Calculated properties

With PW91, we obtain for Y2TaSbO8 (P2) an enthalpy of mixing ΔH_mix from the P2/c end members YTaO4 and YSbO4 of -1.542 meV/atom.